Formula  Space group  System  Theory  Remark  Result
In₂Al₅As₆Sb  Cm, No. 8  neutral vacancy on the arsenic sublattice (V_As) (site 1 of 6), 42-site supercell  PBEsol  -  max. atomic spin moment m_s 0.100 μB
WMoS₃Se  -  two-dimensional crystal  r2SCAN  doubtful  E_vac − E_CBM 3.97 eV
Al₄GaP₃As₂  Cm, No. 8  (010) surface, 5.9 Å slab  HSE06  -  surface formation energy 0.95 J m⁻²
Cd₂HgO₃  Imm2, No. 44  (010) surface, 10.8 Å slab  r2SCAN  -  surface formation energy 0.87 J m⁻²
Fe₃AlSi₂  P4/mmm, No. 123  -  MACE-MPA-0 (machine-learned potential)  without LO-TO splitting  ω_max(Γ) 357 cm^-1
BaSrPtZn  R3m  -  MS-B86bl  -  electronic DOS in a window of about ±0.4 eV centered on the Fermi energy 0.719 states/eV per atom
BaLaTi₂O₅  P4/mmm, No. 123  neutral titanium antisite on the lanthanum site (Ti_La), 36-site supercell  PBEsol+DMFT  -  maximum dynamically screened moment of a d shell in the paramagnetic state 0.683 μB; maximum instantaneous local moment of a d shell 1.619 μB
Ti₃Ta₃V₂C₄  P3m1, No. 156  molybdenum on the tantalum site (Mo_Ta) (site 2 of 3), substitution level 1/12  optPBE-vdW  -  electronic DOS in a window of about ±0.4 eV centered on the Fermi energy 0.727 states/eV per atom; degree of spin polarisation around E_F 14.02 %; net μ_spin per cell 12.26 μB; max. atomic spin moment m_s 1.408 μB
ScU₃Cu₈Si₈  I4mm, No. 107  -  PET-OMat-S (machine-learned potential)  -  atomic volume 15.5 Å³ per atom
Sn₅Ge₁₁  Pm, No. 6  silicon on the tin site (Si_Sn) (site 5 of 5), substitution level 1/10  PBEsol  -  calculated HOMO-LUMO gap 0.000 eV
CrRu3Al2  Cmmm  -  r²SCAN+rVV10  -  total magnetic moment per atom 0.18 Bohr magnetons per atom
BaSb₂Al₂O₇  R32, No. 155  -  PBEsol  -  atomic volume 17.1 Å³ per atom
WTiO₄  P2₁, No. 4  neutral vacancy on the oxygen sublattice (V_O) (site 4 of 4), vs. pure elements, 24 atoms/cell  r²SCAN+rVV10  -  E_f 5.20 eV
Hf₂Ti₂VN₅  R3̄m, No. 166  -  r2SCAN  -  electronic DOS in a window of about ±0.4 eV centered on the Fermi energy 0.460 states/eV per atom
PtAg₃  Pm3̄m, No. 221  zinc on the platinum site (Zn_Pt), substitution level 1/8  r2SCAN  -  electronic DOS in a window of about ±0.4 eV centered on the Fermi energy 0.248 states/eV per atom
Na₂Fe₂OSe₂  I4/mmm, No. 139  -  PET-OMat-S (machine-learned potential)  without LO-TO splitting  ω_max(Γ) 424 cm^-1
beta-Ti₃Au  -  hafnium on the gold site (Hf_Au), substitution level 1/8  LDA  doubtful: it includes the strain energy of another functional's geometry  energy of substitution 2.62 eV
HfZr₂S₃Se₃  Cm, No. 8  -  BEEF-vdW  -  atomic volume 26.2 Å³ per atom
Ge₅Si₉C₂  Pmm2, No. 25  neutral vacancy on the silicon sublattice (V_Si) (site 6 of 6), 32-site supercell  GFN1-xTB (tight binding)  -  electronic DOS in a window of about ±0.4 eV centered on the Fermi energy 0.393 states/eV per atom
Cd₂Zn₃Te₅  Cm, No. 8  aluminum on the cadmium site (Al_Cd) (site 2 of 2), substitution level 1/6  r2SCAN  -  length of lattice vector a 14.79 Å; lattice parameter b 4.421 Å; cell parameter along the c axis 10.92 Å; average distance from the dopant site to its 4 nearest neighbors 2.678 Å; relative change in volume per atom 0.030 %
Co₂NiAl  R3m, No. 160  (112̄0) surface, 6.4 Å slab  PBEsol  -  surface formation energy 2.17 J m⁻²
FeCo₅  Cmmm, No. 65  (010) surface, 10.5 Å slab  PBEsol  -  surface formation energy 3.04 J m⁻²
K₅RbBr₆  Cm, No. 8  -  PBEsol  -  static k value 5.5
Pd₅SnSe₂  I4/mmm, No. 139  two-dimensional crystal, 1L nanosheet  HSEsol  -  calculated E_gap 0.00 eV